First-principles data

* KBaNb2O6 (Fm-3m): DFT (r2SCAN) shear modulus 114 GPa, Young's modulus 286 GPa
* HgGa2Ge2Si4Se2 (P-3m1): r²SCAN+rVV10 shear modulus 25 GPa, Young's modulus 63 GPa
* Ga3N2O2F11 (C2/m): r²SCAN+rVV10 shear modulus 36 GPa, Young's modulus 91 GPa
* ReOsAl (I4mm): DFT (r2SCAN) shear modulus 151 GPa, Young's modulus 383 GPa
* PtPaSe (P4/nmm): r²SCAN+rVV10 shear modulus 46 GPa, Young's modulus 122 GPa
* Ba5AgBi3 (P6_3/mcm): r²SCAN+rVV10 shear modulus 16 GPa, Young's modulus 40 GPa
* BiAs (Fm-3m): r²SCAN+rVV10 shear modulus 49 GPa, Young's modulus 119 GPa
* AuSi3C4As (P3m1): DFT (r2SCAN) shear modulus 122 GPa, Young's modulus 301 GPa
* Mg2VN2 (P-3m1): DFT (r2SCAN) shear modulus 64 GPa, Young's modulus 159 GPa
* Lu4B6O15 (R3): DFT (r2SCAN) shear modulus 36 GPa, Young's modulus 93 GPa
* Ti4Fe3Co (Im-3m): DFT (r2SCAN) shear modulus 88 GPa, Young's modulus 214 GPa
* Rb2Sn5As6 (I-43m): r²SCAN+rVV10 shear modulus 2 GPa, Young's modulus 6 GPa
* AgThNSe (P4/nmm): DFT (r2SCAN) shear modulus 42 GPa, Young's modulus 108 GPa
* Os2TiAl (P4/mmm): DFT (r2SCAN) shear modulus 128 GPa, Young's modulus 330 GPa
* Li6SbTe2 (P-3m1): r²SCAN+D4 shear modulus 9 GPa, Young's modulus 25 GPa
* Mg2Ni20GeB6 (Fm-3m): DFT (r2SCAN) shear modulus 92 GPa, Young's modulus 241 GPa
* Li3VO4 (I-42m): r²SCAN+U shear modulus 39.1 GPa, Young's modulus 99.1 GPa
* Li4Al3Ge3Nb5O25 (P1): DFT (r2SCAN) shear modulus 81 GPa, Young's modulus 211 GPa
* CaTi3N4 (R-3m): DFT (r2SCAN) shear modulus 172 GPa, Young's modulus 416 GPa
* NaZnSb (Pnma): DFT (r2SCAN) shear modulus 23 GPa, Young's modulus 58 GPa
* Li8Cu3AlSi4 (P-43m): DFT (r2SCAN) shear modulus 59 GPa, Young's modulus 139 GPa
* AlB2-type TiB2 (P6/mmm): DFT (r2SCAN) shear modulus 266 GPa, Young's modulus 596 GPa [measured: shear modulus = 259 GPa (polycrystal, dynamic resonance), Young's modulus = 529 GPa (ceramic)]
* KTlRe2O8 (P-1): DFT (r2SCAN) shear modulus 10 GPa, Young's modulus 28 GPa
* 1T-SiTe2 (P-3m1): r²SCAN+rVV10 shear modulus 12 GPa, Young's modulus 31 GPa